Calculated properties

When interstitial P in Zn2SnO4 [P4122] is calculated with r2SCAN with HSE06 band edges (remark: a lower state may be missing; a charge may not be stable; an unsure finite-size correction; the host's gap may be too narrow), the E(3+/+) - E_VBM is 3.01 eV and the E_CBM - E(3+/+) is 0.26 eV.
When Al replacing Hf in a stack of amorphous HfO2 and amorphous SiO2 between TiN(001) electrodes, O excess 1.7 nm⁻² (9.3 Å from the electrode's outer plane at interface 1 (with the amorphous HfO2) and 2.9 Å from the boundary between the oxides, in the amorphous HfO2, at a site bonded to 7 O, 8.6×10¹³ per cm²) is calculated with LAK (remark: one site in one model; includes a wider rearrangement of the stack; not checked against measurements), the ΔHf at the electrode Fermi level vs. fcc Al and hcp Hf is 0.08 eV.
We ran RPBE on r2SCAN+rVV10 geometries on a shorted capacitor of polar (Pca21) Hf0.5Zr0.5O2 (001) between W(110) electrodes (8 cation planes thick, ordered alloy, bcc W strained to fit the film, single domain, polarization counted from cubic fluorite, with Si in place of all the outermost cations at its top interface) (remark: not checked against measurements; an interface reacted; such voltages were far off in lab checks, mostly with the wrong sign) and found that its built-in voltage Vbi (top minus bottom electron barrier, D = 0) is -0.13 V.
We ran LAK on r2SCAN geometries on MgZnO2:Cl (space group Pmc2₁) with Cl substituting 6.25% of O, [Cl_O] = 2.6×10²¹ cm⁻³ (ordered alloy, periodic array of neutral dopants, site beside 2 Mg and 2 Zn, at the undoped r2SCAN lattice, site symmetry m, no spin-orbit coupling) (remark: not checked against measurements; another form is close in energy, and other methods may prefer it) and found that its dopant-induced VB edge shift (host-core reference) is -0.122 eV, its fraction of spectral weight preserved at the valence band edge is 87 %, its proportion of the VBM wavefunction residing on Cl is 0.9 %, its EC(doped) − EC(undoped) with the host cores aligned is 0.062 eV, its spectral weight PKm(k) of the conduction band edge state is 96 % and its CBM weight on Cl is 3.0 %.
When hydrogen interstitial defect in amorphous In-Ga-Zn oxide of metal composition In:Ga:Zn = 1:1:2 (mean over samples) is calculated with HSE06 + transition-state theory with r2SCAN prefactors (remark: a learned potential made the glass; the activation energy is too high, to judge by measurements), the lg(D / cm² s⁻¹) at 100 °C for q = +1 is -17.4 and the lg(D / cm² s⁻¹) at 200 °C for q = +1 is -14.0.
When one N atom captured by the C monovacancy in TiC [Fm-3m] (N next to 6 Ti, including the vacancy's formation, N taken from N2 gas, removed C referred to the pure element) is calculated with RPBE on rescaled r2SCAN geometries (remark: not checked against measurements), the solution energy E_sol excluding zero-point energy is -1.64 eV and the energy of dissolution (r2SCAN ZPVE included) is -1.62 eV.
We ran PBE0-D3(BJ)/SMD//B3LYP-D4 on the aqueous cleavage of the Si-Si bond of Si(OH)3-SiH2CH3 (a cluster model of carbon-doped silicon) by HF (3 further explicit waters, etchant at 1 mol/L, associative path) (remark: this method missed its lab check) and found that its G_rel of the reactant complex (RC) at 25 °C, with the infinitely separated reactants set to zero is 14.1 kJ mol⁻¹, its ΔG‡(TS1) vs. separated reactants (Si–F formation, 25 °C) is 60.0 kJ mol⁻¹, its ΔG of the adduct intermediate with respect to the separate reactants at 25 °C is 53.1 kJ mol⁻¹, its relative Gibbs energy of TS2 at 25 °C (Si-Si bond cleavage and 3 H transfers, separated reactants = 0) is 103.0 kJ mol⁻¹ and its Gibbs free energy change from the separated reactants to the product complex at 25 °C is -99.2 kJ mol⁻¹.
When Si on Al's site next to Si on Al's site in theta-Al2O3 [C2/m] (charge -1, spin 1/2, on the Al site with 4 O at a mean 1.77 Å and the Al site with 6 O at a mean 1.93 Å, about Cs symmetry, nucleus: Si with 3 O at 1.62 to 1.66 Å and 1 Si at 2.23 Å, part of the defect, 2.23 Å from the atom with the most spin) is calculated with PBEsol on HSE06 geometries (remark: this charge is never the stable one; the isotropic part lacks core polarization), the isotropic HFCC of ²⁹Si is -185 MHz and the ²⁹Si anisotropic HFCC A_aniso (A∥ = A_iso + 2A_aniso) is -8.12 MHz.
When the transition state of the gas-phase insertion NbH3Cp2 + SiF2 → NbH2(SiHF2)Cp2 (singlet path) is calculated with ωB97X-D3(BJ), the r(Nb–H) for the bond being broken is 1.80 Å, the MBO(Nb–H) for the breaking bond is 0.54, the distance between the Nb and Si atoms of the bond being made is 2.81 Å, the Mayer bond order (MBO) of the Nb–Si bond being formed is 0.80, the distance between the Si and H atoms of the bond being made is 1.73 Å and the Mayer bond order (MBO) of the Si–H bond being formed is 0.39.
We ran PBE0-D3(BJ)/SMD//B3LYP-D4 on the aqueous cleavage of the Si-N bond of SiF2-NH in the ring SiF2NH(SiH2NH)2 (a cluster model of silicon nitride) by water (helped by H3PO4) (3 further explicit waters, etchant at 1 mol/L, associative path) (remark: this method missed its lab check; the change with temperature is unreliable; ωB97M-V's Si-N barriers are far below those from measured etch rates) and found that its log10 of the Eyring rate constant per bond (s⁻¹) at 80 °C and 1 M etchant is 2.2 and its log10 of the Eyring rate constant per bond (s⁻¹) at 160 °C and 1 M etchant is 3.9.
We ran LDA on Pca2₁ Hf0.25Zr0.75O2 with 12.5% Al on cation sites, compensated by vacancies on 3.12% of O sites (stress-free, one quasi-random Zr21Hf7Al4O62 cell, single domain, axis 1 the long one and 3 along the polarization as counted from fluorite) (remark: not checked against measurements; a more distorted form of the stress-free polar phase is lower; functionals disagree widely) and found that its piezoelectric charge coefficient (d33) is -5.5 pm/V and its d33,f with in-plane substrate clamping, along c is -5.84 pm/V.
We ran transition-state theory on HSE06-D3(BJ)//r2SCAN+rVV10 with a CCSD(T) cluster correction on the reaction O-AlMe(OiPr)* + N2H4 → O-Al(OiPr)(NHNH2)* + CH4 (co-reactant's ligand exchange; following O-H* + AlMe2(OiPr) → O-AlMe(OiPr)* + CH4; the grafted Al is bonded to one O and one OH of the surface) on α-cristobalite SiO2(101) with a single-silanol surface concentration of 4.9 × 10¹⁴ cm⁻² (1.63 nm² cell) (remark: r2SCAN+rVV10 missed its lab check on barriers) and found that its decadic logarithm of the unimolecular rate constant (s⁻¹) for reaction of the adsorbed complex at 300 °C is -1.2 and its decadic logarithm of the unimolecular rate constant (s⁻¹) for reaction of the adsorbed complex at 400 °C is 0.9.
When H at the Σ5 (310)[001] symmetric tilt grain boundary in fcc Al (interstitial, 0.99 solute atoms per nm²) is calculated with r2SCAN + Landauer transport (remark: this method missed its lab check on pure metals' clean boundaries; may not be converged), the change in specific resistance relative to the clean grain boundary is 0.009 fΩ m², the specific resistance is 0.354 fΩ m², the average electron reflection coefficient is 33.7 % and the specific Landauer conductance (per unit area) is 0.9516 ×10¹⁵ S/m².
We ran RPBE//r2SCAN+rVV10 on the reaction NH3(g) → N(surface) + 3/2 H2(g) on tungsten (110) surface, bare before adsorption, with 4.7 × 10¹⁴ N atoms/cm² adsorbed (0.85 nm² cell) (remark: r2SCAN+rVV10 missed its lab check) and found that its integral reaction energy at this coverage, averaged from zero coverage is -0.75 eV.
We ran RPBE//rev-vdW-DF2 on the reaction Rh(acac)(cod)* → Rh(cyclo[CCH2CH2CHCHCH2CH2CH])(acac)* + H* on Rh(211) precovered with 7.9 O per nm² (1.78 nm² cell, acac: acetylacetonate, cod: 1,5-cyclooctadiene) (remark: the surface itself rearranges; the clean surface was searched harder than the layer; it binds differently on the clean surface) and found that its ΔETS relative to the clean surface (gas-phase reference for both) is 1.75 eV.
We ran LAK on r2SCAN geometries on an O atom (bonded to 2 In and 2 Zn at 1.94 to 2.24 Å) (the higher in coupling of 2 such) in amorphous In-Zn oxide (In:Zn = 2:1) (defect-free, quenched sample 7) (remark: such values missed their lab check; a learned potential made the glass) and found that its electric quadrupole coupling constant C_Q of the O-17 nucleus is -1.86 MHz.